Formula, Case, Functional, Remark, Result
a Ga vacancy with added H near the interface of amorphous SiO2 on amorphous InGaZnO4 (model 2), 2.4 Å into the amorphous InGaZnO4 from interface 1, HISS, one site in one model; a metastable level in HSE06; includes a wider rearrangement of the stack; its depth differs with its charge; the same calculation in HSE06 missed its lab check, defect level (-1/-2) above E_V of a-InGaZnO₄ 1.72 eV
oxygen vacancy with 2 incorporated chlorine atoms near the interface of amorphous Al₂O₃ on amorphous InGaZnO₄, 0.6 Å from interface 1 on the amorphous Al₂O₃ side, HISS, one site in one model; the same calculation in HSE06 missed its lab check, defect level (+2/0) above E_V of a-InGaZnO₄ 1.49 eV